crystal  symmetry  method  single-crystal elastic constant C44 [GPa]  single-crystal elastic constant C55 [GPa]  single-crystal elastic constant C66 [GPa]  single-crystal elastic constant C15 [GPa]  single-crystal elastic constant C25 [GPa]  single-crystal elastic constant C35 [GPa]
lead tetrachloride (PbCl4)  C2/c  r2SCAN+rVV10  9.3  5.0  8.6  -2.1  -0.8  3.4